DFT results

Compound; Symmetry; Functional; Frequency of the strongest IR mode [cm⁻¹]; IIR of the strongest band [km/mol]; Total integrated IR intensity [km/mol]; Highest polar LO phonon frequency [cm⁻¹]
La4Cu4O4SeS3; P4mm; r²SCAN; 311; 5090; 10972; 555
SrCaNiF6; P-31c, no. 163; r2SCAN+U and HSE06; 348; 1186; 2050; 489
breathing pyrochlore CuInCr4Se8; -; r2SCAN+U and HSE06; 265; 1529; 1872; 288
Bi2Sn2Se5; P-3m1, no. 164; r2SCAN+rVV10 and r2SCAN; 49; 4521; 5979; 174